crystal & symmetry & case & theory & remark & E_surf [J/m2] \\
\hline
Pd1 Pt1 Te4 & No. 14 & (010) surface plane, slab thickness = 9.9 Å & PW91 & doubtful: it includes the strain energy of another functional's geometry & 0.20 \\
Ni1 Si2 Zr1 & No. 31 & (100) surface plane, slab thickness = 9.7 Å & SevenNet-l3i5 (machine-learned potential) & - & 1.33 \\
Co1 Ni2 Si6 & No. 71 & (100) surface plane, slab thickness = 5.6 Å & SevenNet-0 (machine-learned potential) & - & 0.96 \\
Al6 Cu1 Ni5 & No. 65 & (010) surface plane, slab thickness = 18.3 Å & PBEsol & - & 1.80 \\